According to r2SCAN meta-GGA, orthorhombic VCuLi2O4 in Pmn2_1 has a ρ of 3.70 g/cm^3, a decomposition energy ΔEd (compound minus competing phases) of 13 meV atom⁻¹ and a cohesive energy (E_coh) of 5.03 eV per atom.